DFT results

compound & system & functional & length of the breaking Ir-C bond in the transition state [Å] & ν$_{imag}$ of the transition state (magnitude, slab frozen) [1/cm] & q$_{Bader}$(ads) at the TS [e] & zero-point energy contribution to the forward activation barrier [eV] \\
\hline
reaction Ir(hfac)(CO)2* → Ir(hfac)(CO)* + CO* on Ir(211) precovered with 7.7 CO per nm² & 1.82 nm² cell, hfac: hexafluoroacetylacetonate & rev-vdW-DF2 & 2.40 & 197 & -0.65 & -0.02 \\